{"formula": "Ac2Ni2Hg", "sg": "Cmmm", "case": "along: 0 1 0", "xc": "r2SCAN+rVV10", "ideal tensile strength [GPa]": 7.9, "tensile strain at the peak stress [%]": 28}